DFT results

| crystal | symmetry | system | method | remark | result |
|---|---|---|---|---|---|
| Pd2Si | P-62m, No. 189 | free-standing [2-1-10] NW (diameter 0.47 nm), 8 atoms per unit cell, composition Pd5Si3, T = 300 K, transport along the wire axis | PBEsol on rescaled r2SCAN geometries | not checked against measurements; partly reconstructed from the ideal cut; functionals differ widely on its moments; another spin state competes | ballistic conductance for a Fermi level shift of -0.1 eV 1.54 G₀; ballistic conductance for a Fermi level shift of +0.1 eV 1.52 G₀ |
| NbSi2 | P6_222, No. 180 | free-standing [10-10] NW (diameter 0.58 nm), 15 atoms per unit cell, composition Nb5Si10, T = 300 K, transport along the wire axis | PBEsol on rescaled r2SCAN geometries | not checked against measurements; partly reconstructed from the ideal cut | ballistic conductance for a Fermi level shift of -0.2 eV 0.141 G₀; ballistic conductance for a Fermi level shift of -0.1 eV 0.881 G₀; ballistic conductance for a Fermi level shift of +0.1 eV 0.852 G₀; ballistic conductance for a Fermi level shift of +0.2 eV 1.09 G₀ |